DFT results

Compound; Space group; Case; Method; Result
RuMo4 intermetallic; I4/mmm; at 1.5 GPa; DFT-PBE; density of states N(E) averaged over approximately E_F ± 0.2 eV 0.853 states/eV per atom
ScMo2Cr; P2/m; -; DFT (r2SCAN); "density of states N(E) averaged over approximately E_F ± 0.2 eV 0.956 states/eV per atom; avg. Fermi velocity v_F 3.748 10⁵ m/s"
PbSi3C3Sn; P3m1; -; DFT-PBEsol; density of states N(E) averaged over approximately E_F ± 0.2 eV 0.226 states/eV per atom
WMo intermetallic; Cmmm; +4.5% biaxial strain in the (010) plane; DFT (r2SCAN); "density of states N(E) averaged over approximately E_F ± 0.2 eV 0.512 states/eV per atom; avg. Fermi velocity v_F 8.050 10⁵ m/s"